Calculated properties

crystal & case & theory & remark & quadrupole coupling C_Q of ¹⁷O [MHz] \\
\hline
melt-quenched amorphous InGaZnO$_4$ (quench rate 3 K/ps) & O atom (bonded to 3 In at 2.05 to 2.17 Å), quenched sample no. 1, free of defects & LAK on r2SCAN geometries & such values missed their lab check; a learned potential made the glass & 4.41 \\